Computed values

| Formula | System | Functional | Remark | Initial-state ΔBE(O 1s) vs. the O mean in the defect-free film [eV] | O 1s binding energy shift in the initial-state approximation, relative to the same atom without the defect [eV] |
|---|---|---|---|---|---|
| amorphous InGaZnO4 of low density (5.24 g/cm³) | O atom (bonded to 1 In, 1 Ga and 1 Zn; 2.86 Å from the defect) at interstitial H (charge -1; as H on metal; nearest metals Zn at 1.7 Å, Zn at 1.8 Å, In at 3.1 Å, In at 3.4 Å and Zn at 3.7 Å) | r2SCAN | not checked against measurements; a learned potential made the glass; the structure isn't a minimum in HSE06; usually not the lowest form at this charge; includes a lasting rearrangement of the glass; without the cell's charged background, about 0.2 eV higher per unit of positive charge; with the core hole its sign may differ | -0.36 | -0.19 |